crystal & symmetry & method & remark & formation energy [eV per atom] \\
\hline
Zn7HgSe7Te & P3m1 & r2SCAN & - & -0.71 \\
CsPH & P1 & SCAN & - & -0.44 \\
AgTaNbSb3 & I212121 & PET-OMat-S (machine-learned potential) & - & 0.00 \\
yttrium aluminum sulfide (Y$_{4}$AlS$_{3}$) & I4/mmm & PBEsol & - & -1.67 \\
cobalt nitride (Co$_{4}$N$_{3}$) & I4/mmm & PBEsol & doubtful & 0.12 \\
V3NiGe2Si2 & Pmm2 & MACE-MPA-0 (machine-learned potential) & - & -0.21 \\
Mn$_{2}$Rh$_{4}$NiPd intermetallic & Cmmm & PET-OMat-S (machine-learned potential) & - & -0.11 \\
Pb$_{2}$Ta$_{2}$O$_{7}$ (lead pyrotantalate) & C2/m & HSE06 & - & -2.28 \\
L12 ScPd$_{3}$ & - & HSE06 & - & -1.04 \\
SrAg$_{2}$Ga$_{3}$ intermetallic & P6/mmm & LDA & doubtful: it includes the strain energy of another functional's geometry & -0.32 \\
tantalum chromium niobium carbide (TaCrNb$_{2}$C$_{4}$) & C2/m & r2SCAN & doubtful: it includes the strain energy of another functional's geometry & -0.50 \\
CdZnSnSe4 & I-4 & PET-OMat-S (machine-learned potential) & - & -0.52 \\
InAl$_{3}$NSb$_{3}$ & R3m & SevenNet-l3i5 (machine-learned potential) & - & -0.06 \\
La$_{6}$TiNbBi$_{10}$ intermetallic & P$\bar{3}$1m & TM & doubtful: it includes the strain energy of another functional's geometry & -0.83 \\
strontium lead oxide (Sr$_{4}$PbO$_{5}$) & I4 & SevenNet-0 (machine-learned potential) & - & -2.42 \\
YSeCl & Pmmn & MACE-MPA-0+D3(BJ) (machine-learned potential) & - & -2.18 \\
Y$_{2}$ZrCu$_{6}$ intermetallic & P6/mmm & LDA & doubtful: it includes the strain energy of another functional's geometry & -0.16 \\
C$_{10}$H$_{12}$As$_{2}$O$_{8}$S$_{2}$ & P$\bar{1}$ & SevenNet-0+D3(BJ) (machine-learned potential) & - & -0.46 \\
Co$_{4}$PdCu intermetallic & Cm & PBEsol & - & 0.11 \\
ordered ZrSe$_{2.5}$S$_{0.5}$ & Pm & r²SCAN+D3(BJ) & - & -1.29 \\
ScCuO3 & R-3c & HSE06 & doubtful: it includes the strain energy of another functional's geometry & -1.71 \\
BiSb3P4O4 & P1 & rVV10 & - & -0.76 \\
TaW$_{2}$S$_{2}$Se$_{4}$ & P3m1 & HSE06 & doubtful: it includes the strain energy of another functional's geometry & -0.55 \\
SrRh$_{2}$SiGe & I4mm & PET-MAD-S 1.6 (machine-learned potential) & - & -0.93 \\